Computed values

| formula | system | functional | V-O distance (bond to the leaving group) [Å] |
|---|---|---|---|
| second intermediate in the cleavage of the V–O bond of the V2O5 cluster model VO(OH)2-OVO(OH)2 by HF2⁻ in aqueous solution | 3 further explicit waters, etchant at 1 mol/L, a path on which the metal first binds the new group; at this point: with the bond whole and a new group other than water on the metal | B3LYP-D4/C-PCM | 1.729 |